Computed values

[r2SCAN+rVV10] Pb2PtO4 (space group Pbam), (110) surface: surface energy σ = 0.5 J m-2
[DFT (r2SCAN)] La3AuO (space group Pnma), (101) surface: surface energy σ = 0.9 J m-2
[r2SCAN+rVV10] SiS (space group Cmc21), (010) surface: surface energy σ = 0.1 J m-2
[DFT (r2SCAN)] (1 1 0) NaBa₄Al₂B₈O₁₈Cl₃ surface (space group #102): surface energy σ = 0.9 J m-2
[DFT (r2SCAN)] VRh₂Be intermetallic (space group #225), (1 1 1) surface: surface energy σ = 2.4 J m-2
[DFT (r2SCAN)] Tb2RhAl4Si2 (space group I4/mmm), (001) surface: surface energy σ = 1.1 J m-2
[r2SCAN+rVV10] Pd₂BiSb (palladium bismuth antimonide) (space group #187), (213̄1) surface: surface energy σ = 1.0 J m-2
[r2SCAN+rVV10] Zn₃Al₂Te₆ (zinc aluminum telluride) (space group #146), (101̄1) surface: surface energy σ = 0.6 J m-2
[DFT (r2SCAN)] Ba₁₁In₆O₃ (barium indium oxide) (space group #140), (1 1 0) surface: surface energy σ = 0.5 J m-2
[DFT (r2SCAN)] In₂Ti₂O₇ (indium titanium oxide) (space group #227), (1 0 0) surface (remark: perhaps lowered by a distortion): surface energy σ = 1.1 J m-2
[DFT (r2SCAN)] SrAg₅ intermetallic (space group #191), (303̄1) surface: surface energy σ = 0.8 J m-2
[DFT (r2SCAN)] Ca7GeTa12O38 (space group R3), (10-10) surface: surface energy σ = 0.9 J m-2
[r2SCAN+rVV10] La₅Ga₂Bi intermetallic (space group #140), (1 0 3) surface: surface energy σ = 1.0 J m-2
[r2SCAN+rVV10] Ca2Pt2Sn (space group C2/c), (11-3) surface: surface energy σ = 1.1 J m-2
[r2SCAN+rVV10] (112̄0) LiSnSbSe₃ surface (space group #156): surface energy σ = 0.4 J m-2
[r2SCAN+rVV10] Rh₂CuZn₃ intermetallic (space group #65), (0 1 0) surface: surface energy σ = 2.0 J m-2
[DFT (r2SCAN)] (1 0 0) cubic KAlO₂ surface (remark: perhaps lowered by a distortion): surface energy σ = 1.1 J m-2
[DFT (r2SCAN)] Pd₁₂Cu₆Ga intermetallic (space group #148), (0001) surface: surface energy σ = 1.4 J m-2
[r2SCAN+rVV10] (112̄0) HgGa₄P₄Se surface (space group #160): surface energy σ = 0.8 J m-2
[DFT (r2SCAN)] (2 0 1̄) Bi₅PS₆ surface (space group #12) (remark: perhaps lowered by a distortion): surface energy σ = 0.5 J m-2
[DFT (r2SCAN)] Zr₃Al₂N (zirconium aluminum nitride) (space group #213), (3 1 0) surface: surface energy σ = 1.9 J m-2
[DFT (PBEsol)] BaRuGa₃ intermetallic (space group #221), (3 1 0) surface: surface energy σ = 1.2 J m-2
[DFT (r2SCAN)] (4 0 1̄) β-AgVO₃ surface (space group #8): surface energy σ = 0.4 J m-2
[DFT (r2SCAN)] Zr2C (space group R-3m), (10-14) surface: surface energy σ = 1.8 J m-2
[DFT (r2SCAN)] YCoSi (yttrium cobalt silicide) (space group #129), (0 0 1) surface: surface energy σ = 0.8 J m-2
[DFT (r2SCAN)] A15 Nb3Os (space group Pm-3n), (321) surface: surface energy σ = 2.9 J m-2
[DFT (r2SCAN)] Mg₄Hg₃Sn intermetallic (space group #123), (1 1 0) surface: surface energy σ = 0.6 J m-2
[DFT (r2SCAN)] (0001) Ba₆Ru₃O₁₂Cl₂ surface (space group #164): surface energy σ = 0.2 J m-2
[r2SCAN+rVV10] Ta₅Mo intermetallic (space group #123), (1 0 2) surface: surface energy σ = 3.1 J m-2
[DFT (r2SCAN)] Ni4Ge3Si (space group P21/m), (210) surface, no spin: surface energy σ = 1.5 J m-2
[DFT (r2SCAN)] Ba2SrTi2O7 (space group I4/mmm), (001) surface: surface energy σ = 0.4 J m-2
[DFT (r2SCAN)] Mn₆Co₅Ga intermetallic (space group #156), (101̄2) surface: surface energy σ = 2.1 J m-2